Calculated properties

| compound | space group | system | method | remark | substitutional energy [eV] |
|---|---|---|---|---|---|
| barium aluminosilicate | No. 147 | Ge_Si, 1-in-6 replacement | PBE+D3(BJ) | doubtful: it includes the strain energy of another functional's geometry | 3.93 |